When Ni3In2Pb in P6/mmm is calculated with DFT (r2SCAN), the formation energy per atom is -0.13 eV per atom.
When Hg3TeO6 in Ia-3, #206 is calculated with DFT (r2SCAN), the formation energy per atom is -0.71 eV per atom.
When LiTlO2 in I41/amd, #141 is calculated with DFT (r2SCAN), the ρ_calc is 8.44 g/cm^3, the formation energy with respect to competing phases is 31 meV atom⁻¹ and the cohesive energy Ec is 3.56 eV per atom.
We ran PBEsol, at 300 K with vibrations on MgRh3SiB in P-62m, #189 and found that its vibrationally corrected PBEsol equilibrium volume at 300 K is 12.55 Å^3/atom.
We ran r2SCAN+rVV10 on Ag3SI in R3 and found that its ρ_calc is 6.97 g/cm^3, its formation energy with respect to competing phases is 21 meV atom⁻¹ and its cohesive energy Ec is 2.96 eV per atom. Experimentally, Ag3SI (β, Pm-3m) has a density of 6.86 g/cm³ (single crystal, measured density).
When CsGaSe2-mC16 in C2/c, #15 is calculated with r2SCAN+rVV10, the lowest zone-centre optical mode frequency is 30 cm^-1 and the highest optical phonon frequency for q → 0 including the nonanalytic term is 290 cm^-1.
When YNi4B in P6/mmm, #191 is calculated with DFT (r2SCAN), the formation energy per atom is -0.46 eV per atom.
When TlCuHfS3 in Cmcm, #63 is calculated with DFT (r2SCAN), the formation energy per atom is -1.17 eV per atom.